Crystal	Space group	Case	Theory	Remark	Result	measured
novgorodovaite (CaCH2O3Cl)	-	Cl_Ca⁰ defect, 32-atom cell, from the pure elements	GGA-PBEsol	-	formation enthalpy 10.26 eV	-
(010) m-zirconium dioxide surface	-	5.2 Å film	CHGNet 0.3.0 (machine-learned potential)	-	surface energy γ 1.61 J m-2	ZrO2 (monoclinic, P21/c): mean surface energy 2.9 J/m² (surface enthalpy, hydrated surface, averaged over facets, calorimetry on nanoparticles)
ordered Sc0.8Al0.1Ga0.1N	P-1, no. 2	-	GGA-PBE	-	formation energy -1.60 eV/atom	-
ordered PbTe0.25Se0.75	-	2D sheet	PBE0@PBE	-	ionization potential (IP) 4.91 eV	-
ordered TiGa0.75Al0.25	Pmmm, no. 47	Sn_Ga defect (site 1 of 3), 1 in 12	GGA-PBE	doubtful: it includes the strain energy of another functional's geometry	substitution energy 0.80 eV	-
HfTaSi4	F222, no. 22	-	GGA-PBE	-	DOS within ~0.4 eV of E_F 0.248 states/eV per atom	-
CuPt-ordered InAlP2	R3m	-	PBE+D3	-	computed band gap E_g 1.40 eV	Al0.5In0.5P (alloy, F-43m): smallest direct gap 2.61 eV (film, 6e+17 carriers per cm³, p-type cladding layer in laser structure, photoreflectance)
Zr2Se3S	Cm	sheet, 1 layer	DFT-LDA	-	computed direct gap E_g,dir 0.330 eV	-